Simulation summary

rhombohedral Ga3Se (R-3m, #166) by r2SCAN+rVV10 -> density 6.11 g/cm³, energy above competing phases 203 meV/atom, cohesive energy 3.08 eV/atom, states at Fermi level 0.32 per eV per atom
orthorhombic Hf2TiC3 (Immm, #71) by DFT-r2SCAN -> density 10.38 g/cm³, energy above competing phases 48 meV/atom, cohesive energy 7.71 eV/atom, states at Fermi level 0.13 per eV per atom
monoclinic VTe2 (C2/m, #12) by r2SCAN+rVV10 -> density 6.55 g/cm³, energy above competing phases 99 meV/atom, cohesive energy 3.76 eV/atom, states at Fermi level 0.47 per eV per atom
orthorhombic KFeO2 (Immm, #71) by r2SCAN+U -> density 3.17 g/cm³, energy above competing phases 126 meV/atom
TlBa2CuHgO5 (I4mm) by DFT-r2SCAN -> density 7.75 g/cm³, energy above competing phases 62 meV/atom, cohesive energy 4.03 eV/atom, states at Fermi level 0.14 per eV per atom
trigonal Ca2SF2 (P-3m1, #164) by DFT-r2SCAN -> density 2.89 g/cm³, energy above competing phases 35 meV/atom, cohesive energy 5.27 eV/atom
orthorhombic Th3CoSi2 (Pnma, #62) by DFT-r2SCAN -> density 9.56 g/cm³, energy above competing phases 16 meV/atom, cohesive energy 5.92 eV/atom, states at Fermi level 0.60 per eV per atom
orthorhombic Ba3Ag4As4 (Immm, #71) by DFT-r2SCAN -> density 6.93 g/cm³, energy above competing phases 42 meV/atom, cohesive energy 3.38 eV/atom, states at Fermi level 0.11 per eV per atom
orthorhombic NiMn2S4 (Imma, #74) by DFT-r2SCAN -> density 4.01 g/cm³, energy above competing phases 38 meV/atom, cohesive energy 4.06 eV/atom, states at Fermi level 0.28 per eV per atom
tetragonal Cs3YF6 (I4/mmm, #139) by DFT-r2SCAN -> density 3.95 g/cm³, energy above competing phases 82 meV/atom, cohesive energy 4.64 eV/atom
rhombohedral CaGdO2 (R-3m, #166) by DFT-r2SCAN -> density 6.75 g/cm³, energy above competing phases 111 meV/atom, cohesive energy 6.00 eV/atom, states at Fermi level 0.29 per eV per atom
orthorhombic ZrV3C (Pnma, #62) by DFT-r2SCAN -> density 6.54 g/cm³, energy above competing phases 100 meV/atom, cohesive energy 5.78 eV/atom, states at Fermi level 0.85 per eV per atom